Simulation summary

## tetragonal ZnAgAu2 (P4/mmm)
GGA-PBEsol results
density of states within about 0.2 eV of the Fermi level: 0.275 states/eV per atom
shear modulus (Hill average): 25.08 GPa
Young's modulus (Hill average): 71.10 GPa
elastic constant C11: 162.7 GPa
elastic constant C12: 127.3 GPa
elastic constant C13: 140.9 GPa

## hexagonal ordered Si0.5Sn0.5 (P63mc), +2% biaxial strain in the (0001) plane
r²SCAN results
lowest optical phonon at the zone centre (negative if imaginary): 30.41 cm⁻¹

## trigonal SrGe2Se3 (P-3m1)
r²SCAN results
remark: without LO-TO splitting
highest zone-center phonon frequency: 191 cm-1

## monoclinic GaIn2Ag3Te6 (C2)
r2SCAN0 results
volume: 32.5 Å³/atom

## cubic AgCuMo6 (Pm-3)
r2SCAN+D3(BJ)-ATM results
volume: 15.1 Å³/atom

## monoclinic ordered Cd0.4Zn0.6O (Cm), -2.4% uniaxial strain along [100]
GGA-PBEsol results
volume: 13.2 Å³/atom

## trigonal Ta2Hf2CN3 (P3m1)
SevenNet-l3i5 (machine-learned potential) results
formation energy: -1.28 eV/atom

## hexagonal Ga3Ba2Si (P6/mmm), -2% biaxial strain in the (11-20) plane
DFT-LDA results
density of states within about 0.4 eV of the Fermi level: 0.485 states/eV per atom

## chalcostibite copper antimony disulphide (Pnma), +2.4% biaxial strain in the (100) plane, other dimensions held
r²SCAN results
energy relative to the unstrained cell: 7.782 meV/atom
mean in-plane stress, positive in tension: 2.244 GPa

## Y3MoRu4 (P4/mmm)
GGA-PBEsol results
density of states within about 0.2 eV of the Fermi level: 0.586 states/eV per atom
shear modulus (Hill average): 55.66 GPa
Young's modulus (Hill average): 148.4 GPa
elastic constant C11: 243.7 GPa
elastic constant C12: 110.6 GPa
elastic constant C13: 101.6 GPa

## tetragonal GaMg2CsSe4 (I-42m)
GGA-PBEsol results
volume: 28.0 Å³/atom

## monoclinic PbSrBa2Se4 (P2/m)
GW (G₀W₀@HSE06) results
calculated smallest direct gap: 3.320 eV